Calculated properties

Sb$_2$Se$_5$Sn$_2$ in Pnma by r²SCAN+rVV10 => net moment 0.0 μB per atom
O$_{32}$RuSn$_3$Zr$_{12}$ in R3m by r²SCAN => net moment 0.0 μB per atom